Simulation summary

| Formula | Symmetry | Case | Functional | Remark | Result |
|---|---|---|---|---|---|
| Zn$_2$MgS$_2$Se | #119 | - | PET-MAD-S 1.6 (machine-learned potential) | - | formation energy -1.18 eV/atom |
| AlY$_3$N | #221 | - | LDA | - | D(E) averaged from about 0.2 eV below to about 0.2 eV above E$_F$ 0.365 states/eV per atom; Voigt–Reuss–Hill shear modulus 73.90 GPa; VRH Young's modulus 178.2 GPa; elastic constant C$_{11}$ 213.0 GPa; elastic constant C$_{12}$ 44.91 GPa; elastic constant C$_{44}$ 67.82 GPa |
| NbCuO$_3$ | #148 | - | GGA-PBEsol | doubtful: two programs disagree under PBEsol | formation energy -1.96 eV/atom |
| HgCdCs$_2$Sb$_2$ | #187 | - | r²SCAN | - | mean atomic volume 40.9 Å^3/atom |
| Heusler Co$_2$FeGe | - | +1.6% strain applied along the [111] axis | HSE | - | theoretical energy gap 0.00 eV |
| InCuZnMgS$_4$ | #82 | - | GGA-PBEsol | doubtful | orientationally averaged electronic relative permittivity ε$_r$,∞ 6.928; n$_{avg}$ (long-wavelength limit, mean over directions) 2.632 |
| GaNi$_2$Sc$_2$ | #71 | - | optB88-vdW | doubtful: it includes the strain energy of another functional's geometry | formation energy -0.65 eV/atom |
| Al$_3$AgRu$_4$Ti$_2$ | #99 | - | GGA-PBEsol | - | elastic constant C$_{33}$ 231.3 GPa; elastic constant C$_{44}$ 89.91 GPa; polycrystalline Poisson's ratio ν (Hill average) 0.291; polycrystalline longitudinal sound velocity 6.118 km s⁻¹; polycrystalline transverse sound velocity 3.320 km s⁻¹; Debye temperature from elastic constants 456.0 K |
| ordered Mg$_{0.8}$Zn$_{0.2}$Se | #160 | - | HISS | - | electron effective mass m* 0.20 m_e |
| ilmenite IrMnO$_3$ | - | - | vdW-DF-cx | not the ground state; doubtful: it includes the strain energy of another functional's geometry | formation energy -1.06 eV/atom |
| SnCdPbS$_3$ | #156 | -0.75% biaxial strain parallel to (0001) | SevenNet-0 (machine-learned potential) | - | mean atomic volume 24.2 Å^3/atom |
| In$_2$CdPt$_9$ | #164 | - | r²SCAN | - | D(E) averaged from about 0.4 eV below to about 0.4 eV above E$_F$ 0.717 states/eV per atom |
| PdNb$_2$ | #69 | under biaxial strain of +1% in the (100) plane, other dimensions fixed | PET-MAD-S 1.6 (machine-learned potential) | - | lowest zone-center optical phonon frequency (negative if imaginary) 69.04 cm-1 |
| GaBiO$_3$ | #8 | - | HSE | - | mean atomic volume 13.2 Å^3/atom |
| TiSi$_2$C$_3$ | #156 | - | GGA-PBEsol | without LO-TO splitting | maximum zone-center phonon frequency (no LO-TO splitting) 872 cm-1 |
| Ge$_3$Pb$_3$C$_2$ | #8 | - | r²SCAN | - | D(E) averaged from about 0.2 eV below to about 0.2 eV above E$_F$ 0.266 states/eV per atom |